Simulation summary

When polar orthorhombic (Pca21) ZrO2 with Ba on 3.12% of the cation sites and compensating vacancies on 1.56% of the O sites (film orientation (111), biaxial strain -3%, one Zr31BaO63 SQS, switching path: uniform, via Pbcm, oxygen through the cation planes) is calculated with r²SCAN+rVV10 (remark: this method missed its lab check; real films switch at far lower fields), the intrinsic coercive field from the path's steepest slope (forward) is 12.4 MV/cm and the intrinsic coercive field from the path's steepest slope (backward) is 14.4 MV/cm. When polar orthorhombic (Pca21) Hf0.5Zr0.5O2 with Gd on 6.25% of the cation sites and compensating vacancies on 1.56% of the O sites (stress-free, one quasi-random Hf15Zr15Gd2O63 cell, uniform polarization reversal with the polar and spacer layers swapping roles) is calculated with DFT-LDA (remark: not checked against measurements), the switching barrier is 42.3 meV per formula unit, the energy of the reversed state relative to the start, with the dopants left in place is 19.7 meV per formula unit and the spontaneous polarization (half the charge switched along c) is 50.8 μC/cm².